{"formula": "amorphous Al2O3 surface bearing 7.2 OH groups per nm²", "case": "reaction [C8H17S]* + MoO2Cl2 → Cl* + [C8H17S]MoO2Cl at a full inhibitor layer of 1-octanethiol (bound by OctSH + OH* → C8H17S* + H2O; 4.5 per nm²), 1.11 nm² periodic slab, gas held at 10 Pa", "xc": "transition-state theory on optB88-vdW//r2SCAN+rVV10", "remark": "not checked against measurements; from a constrained structure, not a true saddle; one patch of a glass that a learned potential made; the slab has a lower form; the top may be a constrained point on the way into the layer; with estimated vibrations", "base-10 logarithm of the per-site net rate in s⁻¹ at 250 °C, assuming no competing reactions": -0.5, "base-10 logarithm of the per-site net rate in s⁻¹ at 400 °C, assuming no competing reactions": -0.4, "base-10 logarithm of the per-site net rate in s⁻¹ at 550 °C, assuming no competing reactions": -0.3}
{"formula": "hydroxylated ZrO2(-111) in the monoclinic phase, with 4.5 bridging OH/nm²", "case": "reaction [C4H11O3P]* + Ru(tmm)(CO)3 → [C4H11O3P]Ru(tmm)(CO)2* + CO (Ru(tmm)(CO)3 = tricarbonyl(trimethylenemethane)ruthenium) at a full inhibitor layer of butylphosphonic acid (bound by BuPO3H2 + OH* → PC4H10O3* + H2O; 4.5 per nm²), less one molecule per cell,, 1.33 nm² periodic slab, gas held at 10 Pa", "xc": "transition-state theory on optB88-vdW//r2SCAN+rVV10", "remark": "not checked against measurements; from a constrained structure, not a true saddle; the reference layer relaxed to a lower form; with estimated vibrations", "base-10 logarithm of the per-site net rate in s⁻¹ at 150 °C, assuming no competing reactions": -19.5, "base-10 logarithm of the per-site net rate in s⁻¹ at 250 °C, assuming no competing reactions": -15.9, "base-10 logarithm of the per-site net rate in s⁻¹ at 350 °C, assuming no competing reactions": -13.4}
{"formula": "bare W(110)", "case": "reaction Mo(CO)6 → Mo(CO)5* + CO* at a full inhibitor layer of N,N-dimethylaniline (bound by PhNMe2 → C8H10N* + ½ H2; 2.0 per nm²), 1.48 nm² cell, gas at 10 Pa", "xc": "transition-state theory on optB88-vdW//r2SCAN+rVV10", "remark": "not checked against measurements; with estimated vibrations", "base-10 logarithm of the per-site net rate in s⁻¹ at 150 °C, assuming no competing reactions": -1.4, "base-10 logarithm of the per-site net rate in s⁻¹ at 250 °C, assuming no competing reactions": -1.7, "base-10 logarithm of the per-site net rate in s⁻¹ at 350 °C, assuming no competing reactions": -1.8}
{"formula": "amorphous TiO2 with 4.1 OH per nm²", "case": "reaction MoCl5 → MoCl4* + Cl* at a full inhibitor layer of bis(dimethylamino)dimethylsilane (bound by SiMe2(NMe2)2 + H* → SiC4H12N* + C2H7N; 2.0 per nm²), 1.46 nm² cell, gas at 10 Pa", "xc": "transition-state theory on optB88-vdW//r2SCAN+rVV10", "remark": "not checked against measurements; in the adsorbed product the ligand only bridges to the surface; one patch of a glass that a learned potential made; the adsorbed precursor is ionized, so this holds only at about one per cell; the product can fall back, so it assumes a further step that takes 1 s; with estimated vibrations", "base-10 logarithm of the per-site net rate in s⁻¹ at 250 °C, assuming no competing reactions": -6.7, "base-10 logarithm of the per-site net rate in s⁻¹ at 400 °C, assuming no competing reactions": -8.3, "base-10 logarithm of the per-site net rate in s⁻¹ at 550 °C, assuming no competing reactions": -9.4}
{"formula": "amorphous Si3N4 with 4.3 NH2 and 4.3 NH per nm²", "case": "reaction N-H* + Hf(MeCp)2Me2 → N-Hf(MeCp)2Me* + CH4 (Hf(MeCp)2Me2 = dimethylbis(methylcyclopentadienyl)hafnium) at a full inhibitor layer of acetic acid (bound by AcOH + NH2* → C2H3O2* + NH3; 4.3 per nm²), less one molecule per cell,, 1.16 nm² cell, gas at 10 Pa", "xc": "transition-state theory on r2SCAN+rVV10", "remark": "not checked against measurements; crowded by its periodic images; its edge-sharing tetrahedra may be unusually reactive; one patch of a glass that a learned potential made; the slab has a lower form; with estimated vibrations", "base-10 logarithm of the per-site net rate in s⁻¹ at 150 °C, assuming no competing reactions": -14.0, "base-10 logarithm of the per-site net rate in s⁻¹ at 250 °C, assuming no competing reactions": -11.9, "base-10 logarithm of the per-site net rate in s⁻¹ at 350 °C, assuming no competing reactions": -10.3}
{"formula": "amorphous HfO2 surface bearing 6.7 OH groups per nm²", "case": "reaction HfCl4 → HfCl3* + Cl* at a full inhibitor layer of butanethiol (bound by BuSH + OH* → C4H9S* + H2O; 3.3 per nm²), 1.19 nm² periodic slab, gas held at 10 Pa", "xc": "transition-state theory on ωB97M-V//r2SCAN+rVV10", "remark": "not checked against measurements; an unconfirmed saddle; one patch of a glass that a learned potential made; the product can fall back, so it assumes a further step that takes 1 s; with estimated vibrations", "base-10 logarithm of the per-site net rate in s⁻¹ at 150 °C, assuming no competing reactions": -8.0, "base-10 logarithm of the per-site net rate in s⁻¹ at 250 °C, assuming no competing reactions": -6.3, "base-10 logarithm of the per-site net rate in s⁻¹ at 350 °C, assuming no competing reactions": -5.7}
{"formula": "Ru (0001), bare", "case": "reaction [CHO2]* + Ru(tmm)(CO)3 → [CHO2]Ru(tmm)(CO)2* + CO (Ru(tmm)(CO)3 = tricarbonyl(trimethylenemethane)ruthenium) at a full inhibitor layer of HCOOH (bound by HCOOH → CHO2* + ½ H2; 7.6 per nm²), 1.57 nm² periodic slab, gas held at 10 Pa", "xc": "transition-state theory on r2SCAN+rVV10", "remark": "not checked against measurements; an unconfirmed saddle; with estimated vibrations", "base-10 logarithm of the per-site net rate in s⁻¹ at 150 °C, assuming no competing reactions": -23.8, "base-10 logarithm of the per-site net rate in s⁻¹ at 250 °C, assuming no competing reactions": -19.5, "base-10 logarithm of the per-site net rate in s⁻¹ at 350 °C, assuming no competing reactions": -16.5}
{"formula": "bare TiN(100)", "case": "reaction Ru(PhEt)(Et-chd) → Ru(PhEt)* + Et-chd* (Ru(PhEt)(Et-chd) = (1-ethyl-1,4-cyclohexadiene)(ethylbenzene)ruthenium) at a full inhibitor layer of trimethoxy(propyl)silane (bound by Si(nPr)(OMe)3 → SiC5H13O2* + CH3O*; 1.7 per nm²), less one molecule per cell,, 1.78 nm² cell, gas at 10 Pa", "xc": "transition-state theory on optB88-vdW//r2SCAN+rVV10", "remark": "not checked against measurements; a by-product's leaving isn't counted; from a constrained structure, not a true saddle; the top may be a constrained point on the way into the layer; with estimated vibrations", "base-10 logarithm of the per-site net rate in s⁻¹ at 150 °C, assuming no competing reactions": 0.5, "base-10 logarithm of the per-site net rate in s⁻¹ at 250 °C, assuming no competing reactions": 0.6, "base-10 logarithm of the per-site net rate in s⁻¹ at 350 °C, assuming no competing reactions": 0.6}
{"formula": "amorphous SiO2 surface bearing 4.1 OH groups per nm²", "case": "reaction [CO2]H* + RuO4 → [CO2]ORuO2(OH)* at a full inhibitor layer of HCOOH (bound by HCOOH + OH* → CHO2* + H2O; 4.1 per nm²), less one molecule per cell,, 1.45 nm² periodic slab, gas held at 10 Pa", "xc": "transition-state theory on r2SCAN+rVV10", "remark": "not checked against measurements; one patch of a glass that a learned potential made; the reference layer relaxed to a lower form; the slab has a lower form; with estimated vibrations", "base-10 logarithm of the per-site net rate in s⁻¹ at 150 °C, assuming no competing reactions": -1.5, "base-10 logarithm of the per-site net rate in s⁻¹ at 250 °C, assuming no competing reactions": -1.2, "base-10 logarithm of the per-site net rate in s⁻¹ at 350 °C, assuming no competing reactions": -0.9}
{"formula": "bare Co(0001)", "case": "reaction HfCl4 → HfCl3* + Cl*, 0.84 nm² cell, gas at 10 Pa", "xc": "transition-state theory on r2SCAN+rVV10", "remark": "this method missed its lab check on sticking probabilities; the product can fall back, so it assumes a further step that takes 1 s", "base-10 logarithm of the per-site net rate in s⁻¹ at 150 °C, assuming no competing reactions": 0.8, "base-10 logarithm of the per-site net rate in s⁻¹ at 250 °C, assuming no competing reactions": 0.7, "base-10 logarithm of the per-site net rate in s⁻¹ at 350 °C, assuming no competing reactions": 0.7, "base-10 logarithm of the per-site net rate in s⁻¹ at 450 °C, assuming no competing reactions": 0.6}
{"formula": "amorphous Ta2O5 surface bearing 4.7 OH groups per nm²", "case": "reaction O-[C3H9Si]* + Hf(NMe2)4 → O-Hf(NMe2)3* + [C3H9Si]NMe2 (Hf(NMe2)4 = tetrakis(dimethylamido)hafnium) at a full inhibitor layer of (dimethylamino)trimethylsilane (bound by SiMe3(NMe2) + H* → SiC3H9* + C2H7N; 3.9 per nm²), 1.27 nm² periodic slab, gas held at 10 Pa", "xc": "transition-state theory on rev-vdW-DF2//r2SCAN+rVV10", "remark": "not checked against measurements; from a constrained structure, not a true saddle; one patch of a glass that a learned potential made; the final products' energy is unknown; the slab has a lower form; with estimated vibrations", "base-10 logarithm of the per-site net rate in s⁻¹ at 150 °C, assuming no competing reactions": -42.4, "base-10 logarithm of the per-site net rate in s⁻¹ at 250 °C, assuming no competing reactions": -35.6, "base-10 logarithm of the per-site net rate in s⁻¹ at 350 °C, assuming no competing reactions": -31.0}
{"formula": "Cu (111), bare", "case": "reaction 2 CH3SO3* → C2H6SO3* + SO3* at a full inhibitor layer of methanesulfonic acid (bound by MeSO3H → CH3SO3* + ½ H2; 5.4 per nm²), 1.48 nm² of surface per supercell", "xc": "transition-state theory on optB88-vdW//r2SCAN+rVV10", "remark": "r2SCAN+rVV10 missed its lab check on layers' densities and losses; faster ways of decomposing weren't searched; other bonds change too; the product can fall back, so it assumes a further step that takes 1 s; the products may lie far above their lowest places; with estimated vibrations", "base-10 logarithm of the per-site net rate in s⁻¹ at 150 °C, assuming no competing reactions": -10.2, "base-10 logarithm of the per-site net rate in s⁻¹ at 250 °C, assuming no competing reactions": -8.3, "base-10 logarithm of the per-site net rate in s⁻¹ at 350 °C, assuming no competing reactions": -6.9, "base-10 logarithm of the per-site net rate in s⁻¹ at 450 °C, assuming no competing reactions": -6.0}
{"formula": "native oxide of tungsten, modeled as amorphous WO3 with 4.1 OH per nm²", "case": "reaction BuPO3H2 → O2P(OH)Bu* + H* (by O-H scission; BuPO3H2 = butylphosphonic acid), 1.46 nm² periodic slab, gas held at 10 Pa", "xc": "transition-state theory on r2SCAN+rVV10", "remark": "this method missed its lab check on sticking probabilities; a lower path may exist; one patch of a glass that a learned potential made; the product can fall back, so it assumes a further step that takes 1 s; the product is barely a minimum; with estimated vibrations", "base-10 logarithm of the per-site net rate in s⁻¹ at 150 °C, assuming no competing reactions": -6.1, "base-10 logarithm of the per-site net rate in s⁻¹ at 250 °C, assuming no competing reactions": -5.3, "base-10 logarithm of the per-site net rate in s⁻¹ at 350 °C, assuming no competing reactions": -6.8, "base-10 logarithm of the per-site net rate in s⁻¹ at 450 °C, assuming no competing reactions": -8.1}
{"formula": "bare C54-TiSi2(001)", "case": "reaction [C5H4N]* + Ru(tmm)(CO)3 → [C5H4N]Ru(tmm)(CO)2* + CO (Ru(tmm)(CO)3 = tricarbonyl(trimethylenemethane)ruthenium) at a full inhibitor layer of pyridine (bound by pyridine → C5H4N* + H*; 3.8 per nm²), less one molecule per cell,, 1.57 nm² cell, gas at 10 Pa", "xc": "transition-state theory on optB88-vdW//r2SCAN+rVV10", "remark": "not checked against measurements; a structure isn't fully relaxed; an upper limit; from a constrained structure, not a true saddle; the final products' energy is unknown; the slab has a lower form; the true top may be higher; with estimated vibrations", "base-10 logarithm of the per-site net rate in s⁻¹ at 150 °C, assuming no competing reactions": -22.8, "base-10 logarithm of the per-site net rate in s⁻¹ at 250 °C, assuming no competing reactions": -18.9, "base-10 logarithm of the per-site net rate in s⁻¹ at 350 °C, assuming no competing reactions": -16.2}
{"formula": "bare Mo(110)", "case": "reaction MoO2Cl2 → MoO2Cl* + Cl* at a full inhibitor layer of trimethylamine (bound by NMe3 → C3H8N* + ½ H2; 3.3 per nm²), less one molecule per cell,, 1.54 nm² cell, gas at 10 Pa", "xc": "transition-state theory on optB88-vdW//r2SCAN+rVV10", "remark": "not checked against measurements; an unconfirmed saddle; its electronic state is in doubt; the product can fall back, so it assumes a further step that takes 1 s; with estimated vibrations", "base-10 logarithm of the per-site net rate in s⁻¹ at 250 °C, assuming no competing reactions": 3.6, "base-10 logarithm of the per-site net rate in s⁻¹ at 400 °C, assuming no competing reactions": 2.9, "base-10 logarithm of the per-site net rate in s⁻¹ at 550 °C, assuming no competing reactions": 2.4}
{"formula": "a-MoO3 with 4.1 OH/nm² (Mo native oxide model)", "case": "reaction Si(nPr)(OMe)3 → Si(nPr)(OMe)2* + OMe* (Si(nPr)(OMe)3 = trimethoxy(propyl)silane), 1.46 nm² periodic slab, gas held at 10 Pa", "xc": "transition-state theory on HSE06-D3(BJ)//r2SCAN+rVV10", "remark": "r2SCAN+rVV10 missed its lab check on sticking probabilities; from a constrained structure, not a true saddle; one patch of a glass that a learned potential made; the product can fall back, so it assumes a further step that takes 1 s; with estimated vibrations", "base-10 logarithm of the per-site net rate in s⁻¹ at 150 °C, assuming no competing reactions": -3.2, "base-10 logarithm of the per-site net rate in s⁻¹ at 250 °C, assuming no competing reactions": -3.8, "base-10 logarithm of the per-site net rate in s⁻¹ at 350 °C, assuming no competing reactions": -5.7, "base-10 logarithm of the per-site net rate in s⁻¹ at 450 °C, assuming no competing reactions": -7.1}
{"formula": "Si0.5Ge0.5(100)-p(2×2) (bare surface, buckled dimers)", "case": "reaction Ge2H6 → GeH2(GeH3)* + H*, 1.22 nm² periodic slab, gas held at 10 Pa", "xc": "transition-state theory on r2SCAN+rVV10", "remark": "this method missed its lab check on sticking probabilities; a lower path may exist; one random arrangement of the alloy; the product can fall back, so it assumes a further step that takes 1 s", "base-10 logarithm of the per-site net rate in s⁻¹ at 150 °C, assuming no competing reactions": 4.3, "base-10 logarithm of the per-site net rate in s⁻¹ at 250 °C, assuming no competing reactions": 3.9, "base-10 logarithm of the per-site net rate in s⁻¹ at 350 °C, assuming no competing reactions": 3.3, "base-10 logarithm of the per-site net rate in s⁻¹ at 450 °C, assuming no competing reactions": 1.7}
{"formula": "amorphous InGaZnO4 surface bearing 6.9 OH groups per nm²", "case": "reaction O-H* + Hf(NMe2)4 → O-Hf(NMe2)3* + HNMe2 (Hf(NMe2)4 = tetrakis(dimethylamido)hafnium), 1.16 nm² periodic slab, gas held at 10 Pa", "xc": "transition-state theory on r2SCAN+rVV10", "remark": "this method missed its lab check on sticking probabilities; a lower path may exist; a lower, reacted state exists; one patch of a glass that a learned potential made; the slab has a lower form", "base-10 logarithm of the per-site net rate in s⁻¹ at 150 °C, assuming no competing reactions": 3.9, "base-10 logarithm of the per-site net rate in s⁻¹ at 250 °C, assuming no competing reactions": 4.1, "base-10 logarithm of the per-site net rate in s⁻¹ at 350 °C, assuming no competing reactions": 4.0, "base-10 logarithm of the per-site net rate in s⁻¹ at 450 °C, assuming no competing reactions": 4.0}